Relaxed structures from a DFT study of a Ge dangling bond (backed by three Ge) near the interface of Al2O3 on Ge(001)

They can include metastable forms and reference structures, such as a clean host or a free molecule. Learned potentials proposed many of the starting structures, and made any amorphous part.

A reaction's end (Al52Ge96H6O91), relaxed in r2SCAN:
245
Lattice="11.3521 0 0 0 11.3521 0 0.9681 0.4424 29.8057" pbc="T T T"
O 8.526 8.752 0.08
Ge 5.028 10.58 0.425
Ge 2.066 1.964 0.523
Ge 4.401 4.236 0.477
Ge 7.486 1.43 0.684
Ge 10.603 4.89 0.736
Ge 1.084 6.55 0.811
Ge 7.467 7.452 0.837
Ge 9.883 9.715 0.874
Ge 3.367 0.334 1.893
Ge 5.988 2.949 1.913
Ge 0.311 3.048 1.92
Ge 3.091 5.754 1.951
Ge 5.844 8.814 1.982
Ge 8.862 5.869 2.106
Ge 0.253 8.486 2.069
Ge 8.788 0.079 2.187
Ge 1.77 10.139 3.217
Ge 4.481 7.269 3.334
Ge 10.299 1.57 3.388
Ge 7.353 4.425 3.369
Ge 4.653 1.612 3.499
Ge 1.777 4.323 3.463
Ge 7.353 10.019 3.541
Ge 10.205 7.249 3.624
Ge 0.383 0.155 4.777
Ge 8.82 2.996 4.781
Ge 5.953 5.873 4.781
Ge 3.101 8.704 4.761
Ge 6.005 0.152 4.907
Ge 3.183 2.966 4.905
Ge 0.336 5.767 4.869
Ge 8.792 8.669 4.975
Ge 1.718 7.266 6.237
Ge 4.542 10.075 6.237
Ge 1.757 1.541 6.287
Ge 7.44 1.587 6.272
Ge 4.581 4.449 6.257
Ge 10.238 4.382 6.253
Ge 7.365 7.222 6.305
Ge 10.275 10.129 6.254
Ge 3.173 0.127 7.691
Ge 8.866 0.184 7.691
Ge 0.307 2.978 7.669
Ge 6.003 3.015 7.668
Ge 8.831 5.808 7.674
Ge 3.154 5.862 7.663
Ge 0.301 8.671 7.669
Ge 5.958 8.682 7.678
Ge 4.593 1.572 9.1
Ge 10.269 1.59 9.122
Ge 1.732 4.422 9.081
Ge 7.433 4.402 9.095
Ge 10.233 7.245 9.108
Ge 4.555 7.272 9.092
Ge 1.739 10.073 9.074
Ge 7.409 10.103 9.084
Ge 6.011 5.857 10.449
Ge 0.37 0.168 10.478
Ge 6.037 0.187 10.543
Ge 3.126 2.967 10.502
Ge 8.836 2.996 10.53
Ge 11.678 5.836 10.533
Ge 3.128 8.67 10.503
Ge 8.806 8.676 10.518
Ge 4.59 4.432 11.811
Ge 10.276 10.14 11.848
Ge 7.358 7.253 11.939
Ge 4.539 10.107 11.88
Ge 1.729 1.546 11.992
Ge 7.474 1.594 12.009
Ge 10.28 4.376 11.95
Ge 1.73 7.287 11.971
Ge 5.98 3.097 13.294
Ge 3.202 5.796 13.267
Ge 8.845 5.832 13.297
Ge 5.888 8.694 13.316
Ge 11.641 8.784 13.331
Ge 9.032 0.205 13.379
Ge 11.596 2.882 13.443
Ge 3.181 11.471 13.399
Ge 7.432 10.145 14.533
Ge 1.817 4.333 14.644
Ge 4.706 1.558 14.715
Ge 10.203 7.34 14.673
Ge 7.494 4.386 14.761
Ge 4.479 7.227 14.785
Ge 1.663 10.155 14.889
Ge 10.177 1.661 15.153
Ge 11.71 5.856 15.817
Ge 6.573 0.582 15.9
O 4.66 10.021 15.869
Ge 6.289 6.093 15.987
Ge 8.563 8.623 16.011
Ge 3.128 2.811 16.107
Ge 2.723 8.344 16.19
Ge 7.986 2.551 16.352
H 4.143 10.621 16.42
Ge 0.6 0.407 16.571
H 5.294 9.595 16.554
O 7.522 7.256 16.663
O 1.356 7.055 16.845
H 10.952 5.114 16.933
O 1.807 1.886 17.105
H 6.212 11.606 17.339
O 6.387 3.178 17.364
O 9 9.612 17.37
O 3.589 3.567 17.652
O 5.784 5.888 17.718
O 3.125 8.946 17.76
O 5.99 9.04 17.82
O 8.703 2.334 18.057
O 11.771 10.886 18.064
Al 5.256 4.257 18.389
Al 6.538 7.447 18.48
Al 1.841 3.131 18.575
Al 0.942 6.708 18.595
O 1.663 5.061 18.81
Al 4.514 9.042 18.755
Al 7.022 2.399 18.947
O 11.406 3.018 18.991
Al 8.568 9.431 19.048
O 5.748 1.252 19.163
O 10.68 6.156 19.313
O 8.083 7.723 19.339
O 1.22 8.178 19.406
Al 11.79 9.723 19.413
Al 9.844 2.194 19.532
O 6.593 3.93 19.739
O 5.096 7.681 19.683
O 4.358 4.781 19.825
O 10.134 9.148 19.863
O 4.384 10.373 19.919
Al 11.175 4.543 20.033
O 7.655 10.612 19.982
O 2.489 3.005 20.232
Al 5.965 11.256 20.152
O 8.063 1.859 20.332
Al 2.698 4.92 20.34
Al 9.787 7.402 20.335
O 10.211 0.664 20.547
O 9.745 3.701 20.68
O 1.352 10.692 20.714
Al 5.6 4.404 21.137
O 2.968 6.542 21.134
Al 3.079 10.474 21.134
O 1.034 4.972 21.27
Al 4.527 7.468 21.352
Al 8.44 11.657 21.354
Al 11.572 0.431 21.647
Al 8.368 3.098 21.589
O 11.112 7.347 21.729
O 5.628 6.076 21.759
O 8.736 6.944 21.777
Al 2.71 2.376 21.874
Al 1.371 6.629 21.905
O 6.266 11.52 21.928
O 3.447 0.65 22.028
O 3.492 8.982 22.03
O 4.562 3.265 22.064
O 6.214 8.468 22.151
O 0.944 1.879 22.315
Al 7.053 6.936 22.293
O 7.253 4.194 22.35
O 8.766 1.652 22.57
O 8.464 10.311 22.665
Al 4.931 0.613 23.037
Al 9.982 7.069 23.058
Al 6.746 9.822 23.134
O 11.243 10.872 23.151
O 2.562 3.238 23.493
O 1.673 6.724 23.576
Al 4.285 3.448 23.814
Al 3.846 9.07 23.778
O 5.115 10.384 23.844
Al 0.879 2.68 24.044
O 7.42 6.421 23.958
Al 9.732 10.229 23.965
Al 7.105 4.562 24.11
O 10.356 5.763 24.23
O 9.96 8.433 24.175
O 4.832 1.819 24.311
Al 8.847 1.817 24.282
O 10.277 2.873 24.424
O 4.431 7.589 24.38
O 5.298 4.762 24.527
O 7.361 2.743 24.591
O 2.578 10.017 24.643
Al 1.028 10.898 24.553
Al 12.109 5.915 24.711
O 7.125 9.1 24.853
O 1.301 1.219 25.046
O 9.007 11.548 24.992
O 0.858 4.228 25.173
Al 9.922 4.381 25.394
Al 4.895 6.332 25.438
Al 7.647 7.449 25.384
O 11.206 10.043 25.579
O 8.145 4.696 25.686
Al 10.711 8.24 25.942
Al 5.168 1.458 26.056
O 12.005 6.96 26.139
O 6.571 11.716 26.191
Al 7.294 3.228 26.349
Al 6.418 9.959 26.293
O 9.044 7.623 26.426
Al 3.228 10.138 26.372
O 3.714 0.569 26.455
O 6.337 6.87 26.47
O 2.76 3.087 26.644
Al 2.116 1.431 26.747
O 3.762 5.868 26.714
Al 8.389 11.664 26.741
O 5.642 2.968 26.828
O 8.5 2.131 26.935
Al 0.906 3.829 26.952
O 10.445 4.038 27.048
O 2.743 8.495 26.959
O 4.866 9.585 26.952
O 1.687 10.964 27.225
Al 2.135 6.819 27.266
O 7.914 9.947 27.337
Al 11.263 10.556 27.438
O 11.936 2.155 27.485
Al 3.463 4.334 27.607
O 9.985 11.729 27.57
O 10.716 8.891 27.661
Al 10.14 2.261 27.768
O 1.772 5.073 27.863
Al 8.986 8.655 27.961
Al 6.399 6.815 28.28
Al 3.877 8.601 28.428
O 6.247 5.177 28.867
O 8.003 7.449 28.911
H 5.546 10.533 28.881
O 2.61 1.359 28.996
O 2.553 7.311 28.968
Al 2.133 11.039 28.996
O 5.25 7.784 29.064
H 10.985 5.06 29.17
O 11.769 10.791 29.301
O 9.627 2.591 29.436
O 3.958 3.772 29.361
O 3.295 9.913 29.444
O 7.33 0.75 29.664

A reaction's end (Al52Ge96H6O91), relaxed in r2SCAN:
245
Lattice="11.3521 0 0 0 11.3521 0 0.9681 0.4424 29.8057" pbc="T T T"
O 8.514 8.774 0.082
Ge 5.021 10.586 0.434
Ge 2.061 1.968 0.514
Ge 4.395 4.241 0.475
Ge 7.486 1.434 0.698
Ge 10.591 4.891 0.73
Ge 1.07 6.553 0.81
Ge 7.459 7.466 0.834
Ge 9.876 9.73 0.874
Ge 3.354 0.335 1.893
Ge 0.299 3.047 1.911
Ge 5.979 2.953 1.912
Ge 3.08 5.757 1.944
Ge 5.833 8.815 1.987
Ge 8.85 5.872 2.099
Ge 0.242 8.49 2.065
Ge 8.777 0.078 2.2
Ge 1.76 10.137 3.217
Ge 4.469 7.266 3.33
Ge 10.292 1.569 3.385
Ge 7.344 4.425 3.367
Ge 4.644 1.61 3.497
Ge 1.766 4.322 3.454
Ge 7.342 10.013 3.546
Ge 10.195 7.248 3.618
Ge 0.371 0.153 4.775
Ge 8.812 2.991 4.778
Ge 5.939 5.869 4.777
Ge 3.09 8.698 4.76
Ge 5.994 0.148 4.908
Ge 3.169 2.964 4.895
Ge 0.325 5.762 4.863
Ge 8.779 8.66 4.974
Ge 10.23 4.374 6.249
Ge 1.708 7.257 6.236
Ge 4.53 10.068 6.234
Ge 10.263 10.121 6.248
Ge 1.744 1.542 6.278
Ge 7.431 1.58 6.272
Ge 4.565 4.441 6.251
Ge 7.351 7.212 6.301
Ge 3.157 0.125 7.675
Ge 8.854 0.168 7.691
Ge 0.296 2.971 7.671
Ge 5.991 3.01 7.659
Ge 3.138 5.844 7.664
Ge 8.814 5.791 7.664
Ge 0.286 8.663 7.662
Ge 5.942 8.667 7.674
Ge 4.579 1.564 9.083
Ge 10.258 1.575 9.121
Ge 1.719 4.407 9.095
Ge 7.421 4.387 9.092
Ge 4.548 7.248 9.09
Ge 10.221 7.221 9.088
Ge 1.726 10.075 9.056
Ge 7.399 10.078 9.084
Ge 0.365 0.16 10.48
Ge 6.014 0.172 10.521
Ge 3.133 2.953 10.508
Ge 8.822 2.979 10.526
Ge 6.005 5.834 10.457
Ge 11.65 5.826 10.534
Ge 8.793 8.63 10.509
Ge 3.101 8.652 10.47
Ge 4.561 4.446 11.833
Ge 4.517 10.079 11.841
Ge 10.268 10.099 11.816
Ge 1.705 7.296 11.948
Ge 1.71 1.556 11.997
Ge 7.431 1.582 11.992
Ge 10.252 4.359 11.952
Ge 7.363 7.208 11.962
Ge 5.955 3.088 13.316
Ge 3.096 5.764 13.251
Ge 5.882 8.683 13.283
Ge 11.606 8.753 13.335
Ge 8.956 11.467 13.304
Ge 11.684 3.001 13.449
Ge 8.822 5.761 13.357
Ge 3.159 11.428 13.367
Ge 7.433 10.049 14.564
Ge 4.739 1.448 14.67
Ge 4.485 7.189 14.694
Ge 10.25 7.244 14.708
Ge 2.055 4.171 14.789
Ge 10.311 1.482 14.923
Ge 7.487 4.267 14.851
Ge 1.672 10.117 14.885
Ge 0.544 5.807 15.773
Ge 6.642 0.542 15.894
Ge 6.251 6.034 15.962
Ge 8.592 8.513 16.021
Ge 8.379 2.328 16.15
Ge 2.808 8.342 16.142
Ge 0.547 0.35 16.539
Ge 3.353 2.054 16.569
O 7.433 7.22 16.683
O 1.538 7.071 16.815
O 1.551 1.907 17.029
H 11.115 5.215 16.975
H 6.293 11.432 17.291
O 3.561 9.24 17.445
O 9.063 9.475 17.376
H 3.6 11.206 17.508
O 6.055 3.153 17.567
O 3.386 3.476 17.649
O 5.652 5.876 17.677
O 3.777 0.77 17.785
O 8.697 2.442 17.937
O 11.626 10.942 18.066
Al 4.929 4.288 18.222
O 6.436 9.138 18.215
Al 1.732 3.193 18.545
Al 6.564 7.328 18.527
Al 0.974 6.731 18.564
H 5 1.12 18.728
Al 4.746 9.138 18.692
O 1.735 5.11 18.798
Al 7.035 2.494 18.881
O 11.351 3.089 18.992
Al 8.345 9.315 18.987
O 1.264 8.294 19.19
O 5.796 1.212 19.314
O 10.731 6.183 19.332
O 8.106 7.529 19.379
Al 11.676 9.739 19.379
Al 9.839 2.203 19.534
O 5 7.643 19.567
O 4.428 4.706 19.825
O 10.044 9.117 19.83
O 4.455 10.365 19.939
O 8.138 1.733 20.135
O 6.868 3.796 20.095
Al 11.098 4.565 20.086
O 7.702 10.564 20.083
O 2.46 3.002 20.203
Al 2.715 4.882 20.331
Al 9.76 7.397 20.338
Al 6.049 11.137 20.301
O 10.281 0.679 20.572
O 9.664 3.71 20.654
O 1.349 10.669 20.68
O 2.946 6.518 21.097
Al 3.076 10.465 21.096
Al 5.632 4.427 21.199
Al 8.572 0.316 21.316
O 1.023 4.929 21.271
Al 4.488 7.483 21.276
Al 8.115 3.184 21.37
Al 11.632 0.418 21.654
O 5.619 6.14 21.702
O 11.14 7.342 21.725
O 8.742 6.969 21.826
Al 2.685 2.402 21.871
Al 1.369 6.566 21.926
O 3.419 0.65 22.011
O 3.488 8.974 22.003
O 6.21 11.495 22.018
O 4.506 3.326 22.071
O 6.239 8.524 22.119
O 0.945 1.887 22.314
Al 7.043 6.969 22.315
O 8.578 1.752 22.451
O 7.212 4.27 22.451
O 8.492 10.368 22.681
Al 4.858 0.593 23.089
Al 10.003 7.1 23.067
Al 6.75 9.877 23.136
O 11.258 10.884 23.154
O 2.527 3.256 23.5
O 1.698 6.67 23.587
Al 4.248 3.479 23.829
Al 3.823 9.061 23.767
O 5.073 10.372 23.888
Al 0.847 2.69 24.042
O 7.357 6.467 23.994
Al 9.738 10.269 23.991
Al 8.78 1.871 24.16
Al 7.082 4.597 24.17
O 10.347 5.789 24.245
O 9.975 8.463 24.179
O 4.791 1.843 24.313
O 10.241 2.884 24.377
O 4.414 7.596 24.382
O 7.329 2.761 24.645
O 5.261 4.783 24.554
O 2.554 10.012 24.639
Al 1.02 10.915 24.566
Al 12.094 5.918 24.733
O 7.124 9.151 24.854
O 8.99 11.634 24.959
O 1.283 1.236 25.052
O 12.168 4.227 25.183
Al 9.909 4.377 25.385
Al 7.622 7.498 25.397
Al 4.885 6.355 25.451
O 11.171 10.081 25.579
O 8.136 4.718 25.717
Al 10.697 8.261 25.948
Al 5.145 1.495 26.06
O 12 6.983 26.144
O 6.548 0.405 26.183
Al 6.403 10.003 26.295
O 3.7 0.58 26.445
Al 7.275 3.249 26.393
O 9.027 7.662 26.427
Al 3.228 10.145 26.365
O 6.318 6.91 26.487
O 2.747 3.096 26.628
O 3.758 5.884 26.728
Al 8.375 11.723 26.717
Al 2.103 1.442 26.75
O 5.599 3.011 26.844
Al 0.894 3.832 26.962
O 10.427 4.03 27.046
O 2.749 8.502 26.957
O 4.863 9.61 26.974
O 8.442 2.163 27.05
O 1.676 10.968 27.22
Al 2.134 6.826 27.271
O 7.907 9.996 27.328
Al 11.247 10.585 27.436
O 9.976 0.409 27.545
O 11.933 2.166 27.509
Al 3.475 4.33 27.592
O 10.705 8.918 27.663
Al 10.126 2.277 27.791
O 1.77 5.077 27.859
Al 8.969 8.697 27.959
Al 6.384 6.84 28.292
Al 3.866 8.617 28.436
O 6.25 5.197 28.877
O 7.987 7.485 28.907
H 5.541 10.54 28.889
O 2.62 1.363 28.982
O 2.529 7.331 28.97
Al 2.121 11.049 28.992
O 5.228 7.792 29.087
H 10.975 5.069 29.162
O 11.753 10.822 29.302
O 3.956 3.776 29.359
O 9.665 2.583 29.483
O 3.275 9.923 29.456
O 7.325 0.754 29.685

A reaction's end (Al52Ge96H6O91), relaxed in r2SCAN:
245
Lattice="11.3521 0 0 0 11.3521 0 0.9681 0.4424 29.8057" pbc="T T T"
O 8.527 8.764 0.082
Ge 5.018 10.574 0.426
Ge 2.068 1.964 0.509
Ge 4.402 4.235 0.48
Ge 7.493 1.419 0.697
Ge 10.586 4.87 0.715
Ge 1.067 6.533 0.804
Ge 7.463 7.457 0.821
Ge 9.888 9.72 0.869
Ge 3.345 0.313 1.887
Ge 5.972 2.927 1.913
Ge 0.286 3.022 1.901
Ge 3.068 5.728 1.952
Ge 5.821 8.79 1.974
Ge 8.838 5.845 2.085
Ge 0.235 8.463 2.066
Ge 8.767 0.049 2.203
Ge 1.748 10.108 3.215
Ge 4.458 7.24 3.327
Ge 10.279 1.542 3.385
Ge 7.332 4.4 3.364
Ge 4.628 1.582 3.496
Ge 1.745 4.288 3.455
Ge 7.322 9.981 3.545
Ge 10.177 7.216 3.61
Ge 0.349 0.112 4.774
Ge 8.786 2.954 4.778
Ge 5.917 5.831 4.776
Ge 3.067 8.66 4.758
Ge 5.962 0.107 4.909
Ge 3.142 2.921 4.897
Ge 0.296 5.723 4.862
Ge 8.754 8.616 4.971
Ge 4.536 4.4 6.249
Ge 1.679 7.215 6.233
Ge 4.497 10.023 6.243
Ge 10.236 10.074 6.245
Ge 1.718 1.491 6.284
Ge 7.398 1.537 6.27
Ge 10.2 4.332 6.252
Ge 7.327 7.167 6.303
Ge 0.257 2.913 7.668
Ge 5.945 2.955 7.661
Ge 8.778 5.737 7.675
Ge 3.102 5.797 7.662
Ge 0.251 8.607 7.665
Ge 5.911 8.615 7.675
Ge 3.109 11.412 7.695
Ge 8.812 11.462 7.683
Ge 4.535 1.5 9.089
Ge 10.21 1.512 9.111
Ge 7.372 4.328 9.096
Ge 1.677 4.351 9.085
Ge 4.509 7.199 9.089
Ge 10.181 7.171 9.1
Ge 1.669 10.008 9.089
Ge 7.361 10.021 9.088
Ge 3.061 2.876 10.5
Ge 8.76 2.891 10.516
Ge 5.952 5.777 10.459
Ge 11.609 5.758 10.533
Ge 3.076 8.594 10.492
Ge 8.743 8.569 10.525
Ge 11.616 11.429 10.502
Ge 5.974 11.458 10.527
Ge 4.535 4.327 11.803
Ge 10.175 4.289 11.92
Ge 4.489 10.027 11.873
Ge 10.172 10.033 11.888
Ge 1.643 1.457 11.988
Ge 7.395 1.493 12.01
Ge 7.313 7.142 11.97
Ge 1.669 7.218 11.951
Ge 3.137 5.707 13.219
Ge 5.911 2.985 13.301
Ge 8.749 5.659 13.347
Ge 5.848 8.617 13.314
Ge 11.59 8.695 13.34
Ge 11.491 2.817 13.405
Ge 3.11 11.383 13.379
Ge 8.835 11.378 13.426
Ge 1.708 4.277 14.582
Ge 10.156 7.204 14.626
Ge 4.609 1.46 14.705
Ge 4.463 7.112 14.707
Ge 7.288 9.983 14.742
Ge 7.404 4.17 14.857
Ge 1.661 10.048 14.899
Ge 10.183 1.402 15.053
Ge 11.714 5.829 15.837
Ge 2.967 2.729 15.999
Ge 6.249 5.985 15.982
Ge 8.586 8.417 16.045
Ge 6.239 0.361 16.131
Ge 2.789 8.252 16.14
Ge 8.183 2.251 16.273
Ge 0.618 0.323 16.547
O 7.514 7.067 16.673
O 1.449 7.008 16.809
O 1.697 1.847 17.049
H 11.004 5.12 17.002
O 9.316 9.161 17.41
O 5.186 11.185 17.426
O 3.363 3.61 17.517
O 3.594 8.932 17.469
O 6.1 3.231 17.572
O 5.612 5.923 17.677
H 9.309 11.243 17.761
O 8.702 2.637 17.965
O 6.682 9.122 18.047
H 8.818 0.339 18.099
O 11.687 10.965 18.087
Al 4.914 4.327 18.178
Al 4.955 9.534 18.375
H 5.273 1.075 18.591
Al 1.789 3.173 18.555
Al 0.987 6.748 18.598
Al 6.563 7.378 18.557
O 1.724 5.106 18.818
Al 7.071 2.629 18.927
O 11.403 3.079 18.991
Al 8.379 9.299 18.969
O 1.261 8.312 19.191
O 5.798 1.386 19.368
O 10.755 6.192 19.351
O 8.12 7.523 19.428
Al 11.694 9.753 19.402
O 5.106 7.924 19.486
Al 9.873 2.247 19.558
O 4.453 4.719 19.794
O 10.057 9.154 19.883
O 4.512 10.488 19.886
O 8.17 1.792 20.141
O 6.943 3.908 20.125
Al 11.175 4.582 20.086
O 7.697 10.6 20.058
O 2.527 2.999 20.178
Al 2.756 4.911 20.326
Al 6.072 11.263 20.312
Al 9.77 7.412 20.35
O 10.306 0.71 20.576
O 9.736 3.741 20.679
O 1.39 10.704 20.671
O 2.985 6.582 21.022
Al 3.142 10.514 21.035
Al 4.529 7.596 21.12
Al 5.664 4.503 21.191
Al 8.592 0.35 21.31
O 1.102 4.939 21.285
Al 8.167 3.25 21.396
Al 11.667 0.442 21.647
O 5.653 6.236 21.604
O 11.188 7.347 21.733
Al 2.716 2.431 21.869
Al 1.432 6.598 21.916
O 8.778 6.991 21.854
O 3.461 0.694 21.999
O 3.546 9.03 21.959
O 6.26 11.578 22.031
O 4.519 3.419 22.064
O 6.296 8.591 22.14
O 0.974 1.919 22.304
Al 7.065 7.027 22.304
O 8.616 1.798 22.452
O 7.23 4.322 22.47
O 8.53 10.417 22.682
Al 4.888 0.636 23.088
Al 10.047 7.125 23.072
Al 6.794 9.932 23.146
O 11.294 10.911 23.149
O 2.554 3.272 23.505
O 1.765 6.663 23.58
Al 3.873 9.097 23.726
Al 4.27 3.526 23.824
O 5.109 10.42 23.885
Al 0.875 2.71 24.042
O 7.352 6.507 23.995
Al 9.774 10.302 23.988
Al 8.807 1.902 24.161
Al 7.103 4.643 24.185
O 10.012 8.493 24.176
O 4.82 1.892 24.308
O 10.386 5.817 24.253
O 10.27 2.912 24.385
O 4.439 7.658 24.418
O 5.279 4.823 24.561
O 2.591 10.028 24.624
Al 1.058 10.932 24.557
O 7.357 2.794 24.653
Al 12.138 5.936 24.725
O 7.154 9.195 24.866
O 9.018 11.665 24.963
O 1.308 1.254 25.051
O 0.847 4.247 25.189
Al 9.939 4.406 25.392
Al 7.635 7.534 25.394
Al 4.904 6.395 25.454
O 11.204 10.106 25.576
O 8.164 4.75 25.727
Al 10.723 8.281 25.94
Al 5.164 1.527 26.052
O 12.034 7.007 26.136
O 6.569 0.436 26.19
Al 6.423 10.034 26.303
Al 3.261 10.153 26.35
O 3.725 0.595 26.43
Al 7.299 3.275 26.397
O 9.048 7.686 26.418
O 6.338 6.939 26.495
O 2.772 3.107 26.631
Al 8.397 0.397 26.718
Al 2.128 1.452 26.749
O 3.785 5.904 26.734
O 5.617 3.043 26.847
Al 0.923 3.846 26.963
O 2.776 8.521 26.969
O 4.888 9.636 26.995
O 8.46 2.187 27.066
O 10.454 4.047 27.054
O 1.702 10.978 27.221
Al 2.16 6.841 27.27
O 7.928 10.022 27.337
Al 11.269 10.604 27.425
O 9.999 0.429 27.546
O 11.958 2.18 27.515
Al 3.508 4.341 27.585
O 10.723 8.939 27.658
Al 10.149 2.294 27.797
O 1.799 5.09 27.862
Al 8.986 8.713 27.949
Al 6.39 6.853 28.294
Al 3.881 8.635 28.449
O 6.258 5.211 28.891
O 7.999 7.493 28.894
H 5.548 10.539 28.874
O 2.645 1.362 28.972
O 2.535 7.345 28.976
Al 2.137 11.05 28.989
H 10.975 5.047 29.146
O 5.238 7.802 29.103
O 11.769 10.829 29.308
O 3.969 3.772 29.362
O 9.68 2.578 29.498
O 3.287 9.929 29.484
O 7.326 0.744 29.688
